First-principles data

At the r2SCAN ΔSCF on r2SCAN+rVV10 geometries level, a surface O atom (bonded to Si, and to Zr of the adsorbate; 0.5 Å below the adsorbate-free surface's top heavy atom) beside reacted ZrCl4 (split into Cl3Zr (on O) and Cl (on Si)) on amorphous SiO2 with 4.1 Si-CH3 per nm² (coverage 0.69 per nm²) (remark: its lab check passed, but had no case like this; one small patch, and a learned potential made the glass; other products may be lower) shows a core-level O 1s binding energy (from the vacuum level of the adsorbate-free surface, calibrated to one measured line) of 536.64 eV, a core-level O 1s binding-energy shift (relative to the substrate's own line) of -0.70 eV, an initial-state part of the O 1s shift (relative to the substrate's own line) of 0.05 eV and a final-state (screening) part of the O 1s shift (relative to the substrate's own line) of -0.75 eV.